DFT results

Q: What does ωB97X-D3(BJ) give for gaseous Rh(MeCp)(cod)⁺ (doublet, cation of: (1,5-cyclooctadiene)(methylcyclopentadienyl)rhodium)?
A: The center-to-ligand d$_{min}$(Rh–C) is 2.171 Å, the longest Rh–C distance from the central atom to a ligand is 2.244 Å and the MeCp-Rh-cod angle is 164 degrees.

Task: estimate the HSE result for N at the O position complexed with N at the O position in α-alumina in R$\bar{3}$c (charge +2, spin 1, about C1 symmetry, nucleus: Al with 5 O at 1.79 to 1.98 Å and 1 N at 2.25 Å, 2.25 Å from the atom with the most spin) (remark: the isotropic part lacks core polarization).
Answer: isotropic component of the aluminum-27 hyperfine interaction 8.15 MHz and ²⁷Al dipolar hyperfine coupling b (A$_{∥}$ = a$_{iso}$ + 2b) 2.60 MHz

Q: What does DD-PBE0 on HSE06 geometries give for F at the O position complexed with H in an interstitial position in sinoite (disilicon dinitride oxide) (charge -1, spin 1/2, about Cs symmetry, nucleus: N with 3 Si at 1.71 to 1.79 Å, 1.79 Å from the atom with the most spin, mean of 2 alike) (remark: this charge is never the stable one)?
A: The ¹⁴N isotropic hyperfine coupling constant is 20.2 MHz, the axial part b of the ¹⁴N hyperfine interaction (A∥ = a$_{iso}$ + 2b) is 1.70 MHz, the ¹⁴N quadrupole coupling constant e²qQ/h is -2.40 MHz and the Voronoi atomic spin population ρ is 0.040 electrons.

Q: What does r²SCAN give for O vacancy near the amorphous Al$_{2}$O$_{3}$/amorphous InGaZnO$_{4}$ interface (within non-crystalline InGaZnO$_{4}$, 1.6 Å from interface no. 2) (remark: one site in one model; shallow levels aren't counted; includes a wider rearrangement of the stack; a lower structure may be missing)?
A: The thermodynamically stable charge state for all Fermi levels in the gap of amorphous InGaZnO$_{4}$ is 2 e.

Task: estimate the LAK on r2SCAN geometries result for an O atom (bonded to 2 In, 1 Ga and 1 Zn at 1.92 to 2.33 Å) in amorphous multicomponent oxide with In, Ga and Zn cations in a mole ratio of 2:1:1 (non-defective cell, melt-quench realization 6) (remark: such values missed their lab check; a learned potential made the glass).
Answer: electric quadrupole coupling constant C_Q of the O-17 nucleus 2.48 MHz

Task: estimate the r2SCAN+rVV10 result for one HCl molecule in OSG (SiCOH) with one methyl group per Si atom (modeled as Si$_{22}$C$_{22}$O$_{33}$H$_{66}$) (at the transition state in the bottleneck of one simulation cell, centered 1.94 Å from the nearest atom of the unperturbed glass, shortest contact H···O 1.60 Å) (remark: the glass is a bond-switching model; a lower path may be missing).
Answer: rigid-host harmonic ω$_{max}$ of the guest 2370 cm-1, 2nd highest harmonic eigenfrequency of the guest with the glass immobilised 760 cm-1, 3rd highest harmonic vibrational wavenumber of the guest in the rigid glass 520 cm-1, 4th highest harmonic vibrational wavenumber of the guest in the rigid glass 210 cm-1 and 5th highest harmonic vibrational wavenumber of the guest in the rigid glass 100 cm-1

Task: estimate the r2SCAN+rVV10//rev-vdW-DF2 result for SiF3CH3 adsorbed on Si-terminated tetragonal WSi2(112) (remark: the same calculation in rev-vdW-DF2 missed its lab check on binding energies).
Answer: Gibbs adsorption energy within the harmonic approximation at 200 °C and 10 Pa 0.80 eV, Gibbs adsorption energy within the harmonic approximation at 300 °C and 10 Pa 1.02 eV and Gibbs adsorption energy within the harmonic approximation at 400 °C and 10 Pa 1.24 eV

Q: What does transition-state theory on rev-vdW-DF2//r2SCAN+rVV10 give for the reaction O-H* + MoO2Cl2 → O-MoO2Cl* + HCl at a full inhibitor layer of ethanol (bound by EtOH + OH* → C2H5O* + H2O; 3.4 per nm²) on amorphous SiO2 with 4.1 OH per nm² (1.45 nm² cell, gas at 10 Pa) (remark: not checked against measurements; one patch of a glass that a learned potential made; the slab has a lower form; with estimated vibrations)?
A: The decadic logarithm of the rate coefficient in s⁻¹ for reaction out of the adsorbed state at 400 °C is 3.4.

Q: What does HSE06 on r2SCAN geometries give for an In atom (neighbours O at 2.10, 2.11, 2.16, 2.38 and 2.40 Å; H at 1.88 Å; nearest metal Zn at 2.82 Å; 1.88 Å from the defect) at interstitial H (charge -1; as H on metal; nearest metals In at 1.9 Å, Ga at 2.0 Å, Ga at 2.1 Å, Ga at 2.8 Å and Zn at 3.4 Å) in amorphous In-Ga-Zn oxide (In:Ga:Zn = 4:2:3) (remark: such values missed their lab check, which had only other elements; a learned potential made the glass; usually not the lowest form at this charge)?
A: The quadrupole coupling constant C_Q of ¹¹⁵In is -143 MHz and the η (EFG) is 0.56.

Task: estimate the r2SCAN+rVV10//rev-vdW-DF2 result for the H-elimination step cyclo[CH$_{2}$CH$_{2}$CH$_{2}$CH$_{2}$CH$_{2}$]* → cyclo[CH$_{2}$CH$_{2}$CH$_{2}$CH$_{2}$CH]* + H* on a CoAl(110) slab with Al/Co termination (remark: not checked against measurements; the slab's lower magnetic state isn't used).
Answer: Δ$_{r}$E for separately adsorbed species -0.30 eV

Task: estimate the HSE06 (partly with r2SCAN force constants) + T-matrix and Boltzmann transport result for Cd at the Si position in zincblende silicon carbide (q = -2, defect density 1×10²⁰ cm⁻³, without phonon-carrier scattering) (remark: the same calculation in r2SCAN missed its lab check on dopants that give free carriers; the defect's scattering is probably a little low; may not be converged in the phonon mesh; from a small supercell, whose images affect the defect strongly).
Answer: lattice thermal conductivity κ$_{L}$ at 300 K including only the force-constant perturbation of the defect 331 W/(m·K)

Q: What does HSE06 on r2SCAN geometries give for an O atom (bonded to 4 In; 3.17 Å from the defect) (the lower in coupling of 2 such) at an O vacancy (charge +2; the missing O was bonded to 3 In; nearest metals In at 2.2 Å, In at 2.4 Å, In at 2.6 Å, In at 3.2 Å and In at 3.6 Å) in amorphous In$_{2}$O$_{3}$ (remark: such values missed their lab check; a learned potential made the glass)?
A: The electric quadrupole coupling constant C_Q of the O-17 nucleus is -3.43 MHz.

Q: What does HSE give for Ti at the Hf position in monoclinic hafnium oxide (charge +1, spin 1/2, about C1 symmetry, nucleus: Hf with 7 O at 2.03 to 2.23 Å, 2.23 Å from the atom with the most spin) (remark: hardly checked against measurements for such a metal; the isotropic part lacks core polarization)?
A: The ¹⁷⁷Hf A-tensor eigenvalue of smallest magnitude is -13.1 MHz, the ¹⁷⁷Hf principal hyperfine coupling constant (middle by magnitude) is -13.7 MHz and the ¹⁷⁷Hf HFC principal value A$_{ii}$ (greatest in magnitude) is -15.4 MHz.

Task: estimate the RPBE//r2SCAN+rVV10 result for the reaction GeH3C4H9(g) → GeH2C4H9* + H* (dissociative adsorption) at the two atoms of one dimer (bare Si and bare Si) on (001)-oriented Si with an otherwise H-saturated 2×1 surface reconstruction (in-plane supercell area of 2.36 nm²) (remark: not checked against measurements).
Answer: binding energy of the reactant to the surface (negative if bound) 0.05 eV and ΔE from reactants at infinite separation to product -1.76 eV

Q: What does r2SCAN+rVV10//rev-vdW-DF2 give for the reaction Ir(Me-amd)(CO)* → Ir(CO)* + Me-amd* on Al/Ir-terminated IrAl(110) (Me-amd: N,N'-dimethylacetamidinate) (remark: this method puts whole depositions too far uphill)?
A: The Δ$_{r}$E for separately adsorbed species is 0.51 eV.

Q: What does r²SCAN give for a Zn atom (neighbours O at 1.97, 1.97, 1.98, 2.17 and 2.27 Å; nearest metal Zn at 2.99 Å; 2.39 Å from the defect) at interstitial H (charge 0; as H on metal; nearest metals Zn at 1.7 Å, Zn at 2.4 Å, In at 2.8 Å, In at 3.1 Å and Zn at 3.2 Å) in indium zinc oxide (amorphous, 2 In per 1 Zn) (remark: a learned potential made the glass; the structure isn't a minimum in HSE06; this form is never the stable one in HSE06)?
A: The s-orbital spin population in the atom's PAW sphere is -0.003 electrons, the l = 1 projected spin population in the atom's PAW augmentation sphere is -0.003 electrons and the d component of the site-projected spin magnetisation (PAW sphere) is 0.004 electrons.

Task: estimate the r²SCAN result for an O atom (bonded to 2 In, 1 Ga and 1 Zn; 3.12 Å from the defect) at interstitial H (charge +1; as a hydroxyl; nearest metals Zn at 2.5 Å, In at 2.6 Å, Ga at 2.6 Å, Zn at 2.6 Å and Zn at 2.8 Å) in low-density non-crystalline InGaZnO$_{4}$ (mass density 4.75 g/cm³) (remark: such values missed their lab check; a learned potential made the glass; includes a lasting rearrangement of the glass).
Answer: electric quadrupole coupling constant C_Q of the O-17 nucleus 3.01 MHz and η (EFG) 0.36

Task: estimate the DFT-LDA result for a rutile cell of 8 TiO$_{2}$ formula units in which 1 Sc and 1 Ta occupy Ti sites (lowest in energy of the arrangements tried, relaxed to σ$_{ij}$ = 0, Cm space group, indexed on the ideal rutile cell with a ≤ b) (remark: the same calculation in r2SCAN+rVV10 missed its lab check; functionals give different space groups; the cell is polar, so this may be a frozen ferroelectric's response; undoped rutile TiO2 comes out much too soft).
Answer: a-axis soft-mode frequency 49 cm-1, soft-mode frequency along the b axis 49 cm-1, soft-mode frequency along the c axis 103 cm-1, a-axis soft-mode contribution normalized to the a-axis ionic dielectric constant 0.28, Δε$_{soft}$/ε$_{ion}$ along b 0.28 and soft-mode fraction of the ionic dielectric tensor component ε$_{ion}$,cc 0.33

Q: What does PBE0-D3(BJ)/SMD//B3LYP-D4 give for the aq. reaction producing H$_{2}$O + In(OH)$_{2}$(OPH$_{2}$)(H$_{2}$O) from H$_{2}$O$_{2}$ + In(OH)$_{2}$(PH$_{2}$)(H$_{2}$O) (1 M in pure H2O, no dissociation, no explicit solvent waters) (remark: checked against only a few measurements)?
A: The Gibbs free energy of reaction at 25 °C is -282.3 kJ/mol.

Task: estimate the PBEsol (partly with r2SCAN force constants) + T-matrix result for As in an interstitial position in diamond-cubic germanium in Fd$\bar{3}$m (charge state -1) (remark: not checked against measurements; from a small supercell, whose images affect the defect strongly; the host's gap nearly or wholly closes in this functional).
Answer: frequency of resonant phonon scattering 1.3 THz

Task: estimate the r2SCAN+rVV10 on rev-vdW-DF2 geometries result for an ordered monolayer of the sulfonic acid C6H6O3S (R-SO3H → RSO3* + H*, R = phenyl, H* on a surface anion) on bare (111) surface of Cu$_{2}$O (grafting density 4.84 molecules/nm², 3 per simulation cell) (remark: not checked against measurements; a non-stoichiometric surface may be more stable; not every molecule is bonded to the surface; protons moved, so the layer isn't quite the equation's product; includes a rearrangement of the surface).
Answer: reaction energy per molecule relative to the uncoated surface and gas-phase molecules (negative = favorable) -1.99 eV

Q: What does r2SCAN ΔSCF on r2SCAN+rVV10 geometries give for a C atom (bonded to 3 H and C; one of 2 alike) of intact adsorbed SiH3(NEt2) on clean (110) surface of NiAl (surface coverage 1.08 nm⁻²) (remark: not checked against measurements)?
A: The initial-state part of the C 1s shift (relative to C bonded to 3 H and C in gaseous SiH3(NEt2), after adding the adsorbate-free surface's work function) is 1.17 eV.

Q: What does GGA-PBEsol give for interstitial O at the metastable form of the Σ5 (310)[001] symmetric tilt grain boundary in θ-CuAl2 (one solute per 0.91 nm² of boundary area) (remark: not checked against measurements; a lower structure may exist)?
A: The change in ideal work of separation per segregant atom, Rice-Wang thermodynamic model, segregant at its most favourable site on either fracture surface (negative if embrittling) is -0.09 eV.

Q: What does PBE0-D3(BJ)//ωB97X-D3(BJ) give for the gas-phase dissociative ionization e⁻ + AlMe3(NCMe) → AlMe2(NCMe) + CH3⁺ + 2 e⁻ (NCMe: acetonitrile) (remark: not checked against measurements)?
A: The thermochemical reaction threshold ΔE(0 K) is 12.96 eV.